Calculated properties

Cs2PdBr4 in I4/mmm, with the lattice vectors of Rb2PdBr4 by DSH → calculated band gap 4.7 eV
SeOF2 in Pca21, at 8 GPa by PET-OMAD-S+D3(BJ) (machine-learned potential) (remark: without LO-TO splitting) → top optical phonon 844 cm-1